1. the gas-phase reaction AlH3(thf) → AlH3 + THF, thf: tetrahydrofuran: PBE0-D3(BJ) (remark: this method missed its lab check) bond dissociation energy at 298 K (as an enthalpy) 102.7 kJ/mol, ΔS$_{rxn}$ at 298 K and 1 bar 141 J/(mol K)